DFT results

1. tetragonal Ga₂AlAs₂Sb (space group I-4m2, #119): rSCAN (remark: doubtful: it includes the strain energy of another functional's geometry) E_f -0.42 eV per atom
2. tetragonal AlGa₂P₂As (space group I-4m2, #119): PET-OMAD-S (machine-learned potential) E_f -0.42 eV per atom
3. tetragonal ordered Ta₀.₅Nb₀.₅C (space group P4/mmm, #123): rSCAN (remark: doubtful: it includes the strain energy of another functional's geometry) E_f -0.74 eV per atom
4. hexagonal cadmium selenide (CdSe) (space group P6₃/mmc, #194): AM05 E_f -0.47 eV per atom; vs expt.: CdSe (α, P63mc): formation enthalpy = -147.1 kJ/mol (298.15 K, third-law evaluation, Knudsen effusion vapour pressure)
5. hexagonal ordered NbAs₀.₅P₀.₅ (space group P-6m2, #187): PET-MAD-S 1.6 (machine-learned potential) E_f -0.96 eV per atom
6. tetragonal NbIr (space group P4/mmm, #123): r2SCAN meta-GGA (remark: doubtful: it includes the strain energy of another functional's geometry) E_f -0.55 eV per atom
7. hexagonal AlWRuC (space group P-6m2, #187): PET-MAD-S 1.6 (machine-learned potential) E_f 0.02 eV per atom
8. tetragonal aluminum thiophosphate (AlPS₄) (space group I-4, #82): SCAN E_f -0.72 eV per atom